crystal, space group, system, functional, result
orthorhombic EuAl₂S₄, Cccm, -, r2SCAN, calculated density 3.44 g/cm3; formation energy with respect to competing phases -67 meV/atom; cohesive energy 4.69 eV/atom
Cs2AgInCl6 double perovskite, Fm-3m, (111) surface, r2SCAN, IP 6.15 eV
trigonal Hf₂TaMn₃ (112̄0), P3̄m1, spin-paired calculation, PBEsol, surface energy per unit area 2.77 J/m²
monoclinic Tb₃Ga₈ (110), C2/m, -, r2SCAN, surface energy per unit area 0.92 J/m²